formula  case  method  remark  result
Si_1 on Mo(100)  -  RPBE  not checked against measurements  adsorption energy from the free atom (negative if bound) -6.250 eV
wurtzite AlN with Mg on 16.7% of the cation sites and Hf on 16.7% of the cation sites  (0001) film at -1% biaxial strain, one quasi-random Al32Mg8Hf8N48 cell, lowest unconstrained path found for polarization reversal in 48 formula units  r2SCAN+rVV10  -  volume per cation site (at the transition state) 23.08 Å³; c/a ratio (at the transition state) 1.621; theoretical band gap (at the transition state) 2.6 eV
the aqueous cleavage of the Si-Ge bond of Si(GeH3)2(OH)-GeH3 (a cluster model of SiGe) by HF with H3O⁺  3 further explicit waters, etchant at 1 mol/L, its parts already together, associative path  ωB97M-V/SMD//B3LYP-D4  this method missed its lab check; in ωB97M-V/SMD it lies below a neighboring minimum, so is no barrier from that side  Gibbs energy of the third transition state relative to the separated reactants (2 H transfers, 25 °C) 81.6 kJ/mol
Si vacancy with added 2 H near the interface of nitrided SiO2 on 4H-SiC(11-20)  2.2 Å deep in the 4H-SiC, measured from interface 1  DFT-r2SCAN  one site in one model; the same calculation in HSE06 missed its lab check  transition level above valence band of 4H-SiC (-1/-2) 1.87 eV
bare α-quartz SiO2(0001), closed by siloxane bridges  etch step (*O)3SiF + H2O(g) → (*O)2SiF(OH) + *OH (H2O breaking the Si-O back bond; once the site has reacted with 1 HF), 1.44 nm² cell  transition-state theory on HSE06-D3(BJ)//r2SCAN+rVV10  r2SCAN+rVV10 missed its lab check on barriers  log10 of the rate of crossing the barrier in s⁻¹ (from the gas at 1 Torr, per free site, 25 °C) -16.3; log10 of the rate of crossing the barrier in s⁻¹ (from the gas at 1 Torr, per free site, 250 °C) -8.4; log10 of the rate of crossing the barrier in s⁻¹ (from the gas at 1 Torr, per free site, 600 °C) -4.1; log10 of the rate constant of crossing the barrier in s⁻¹ (from the adsorbed state, 25 °C) -10.4; log10 of the rate constant of crossing the barrier in s⁻¹ (from the adsorbed state, 250 °C) -1.2
m-HfO<sub>2</sub>  Nb-Ba pair (Nb<sub>Hf</sub>–Ba<sub>Hf</sub>), lowest-energy configuration for each charge state  DFT-r2SCAN  the supercell may bias an open shell's anisotropy; not checked against measurements  lowest principal value of the elastic dipole (positive if it expands the crystal) (charge -2, Fermi level at the valence band top) 14.0 eV; middle principal value of the elastic dipole (positive if it expands the crystal) (charge -2, Fermi level at the valence band top) 24.3 eV; highest principal value of the elastic dipole (positive if it expands the crystal) (charge -2, Fermi level at the valence band top) 34.8 eV
lone Ni adatom at a step of Rh(100) whose edge runs along a close-packed row  -  transition-state theory on r2SCAN+rVV10 with PBEsol's prefactor  this method missed its lab check on barriers; the program warned about an electronic state; the slab's magnetism may be an artefact  rate per path of hopping along the step's foot (25 °C) 27 s⁻¹; rate per path of hopping along the step's foot (100 °C) 5200 s⁻¹; rate per path of hopping along the step's foot (250 °C) 2.1e+06 s⁻¹; rate per path of hopping along the step's foot (400 °C) 5.9e+07 s⁻¹
oxygen vacancy in amorphous In–Sn–O (In:Sn = 5:1)  E<sub>F</sub> at the CBM, referenced to ½O<sub>2</sub>  HISS  a learned potential made the glass; not checked against measurements  standard deviation over sites of the formation energy (charge +2) 0.74 eV